Computed values

Q: What does r2SCAN+rVV10 give for the reaction Mg-O + H2O → Mg-OH + H-O of one molecule with one Mg-O bond in amorphous-phase CaMgSi2O6 (at one 2.02 Å bond picked for a low transition state and for a low product, with the attacked Mg bonded to 5 O, and the leaving O to 1 Si, 1 Mg and 1 Ca at angles of 88° and 118° to the bond, in the product) (remark: a learned potential made the glass; other bonds change too; the attacked bond doesn't fully break)?
A: The QTAIM charge of the attacked Mg center is 1.69 e, the net Bader charge on the departing O is -1.55 e, the Bader charge on the O atom of the molecule is -1.45 e and the AIM charge on the hydrogen atom being transferred is 0.66 e.